Simulation summary

r²SCAN run on Hf2Mn3Ir (space group R-3m, no. 166), -2% biaxial strain in the (11-20) plane (remark: not the ground state) finished: a = 5.078 Å, length of lattice vector c = 12.38 Å, calculated density = 12.68 g cm⁻³, average nearest-neighbor distance = 2.671 Å, min. Mn–1NN distance = 2.525 Å, largest Mn–ligand distance in the first coordination shell = 3.021 Å
r²SCAN run on Pb3Sn2Se4Te (space group R3m) finished: a = 4.370 Å, length of lattice vector c = 53.96 Å, calculated density = 7.272 g cm⁻³
r²SCAN run on L12 TiIr3 (space group Pm-3m), at 20 GPa finished: a = 3.781 Å, calculated density = 19.19 g cm⁻³, average nearest-neighbor distance = 2.673 Å, min. Ti–1NN distance = 2.673 Å, largest Ti–ligand distance in the first coordination shell = 2.673 Å, ΔV/V = -5.354 %; vs experiment: TiIr3 (AuCu3 type, Pm-3m) at ambient pressure: a = 3.85 Å
r²SCAN run on CuGeP2 (space group I-42d, no. 122), +1% biaxial strain in the (001) plane finished: a = 5.378 Å, length of lattice vector c = 10.36 Å, calculated density = 4.393 g cm⁻³, average nearest-neighbor distance = 2.279 Å, min. Ge–1NN distance = 2.345 Å, largest Ge–ligand distance in the first coordination shell = 2.345 Å